Computed values

Task: estimate the MACE-MPA-0 (machine-learned potential) result for TaVCN in Pmm2 (remark: without LO-TO splitting).
Answer: highest phonon wavenumber at q = 0 (without LO–TO splitting) 558 cm^-1

Q: What does PET-OMAD-S (machine-learned potential) give for a two-dimensional structure of tungsten disulfide (WS2) (remark: without LO-TO splitting)?
A: The highest phonon wavenumber at q = 0 (without LO–TO splitting) is 429 cm^-1.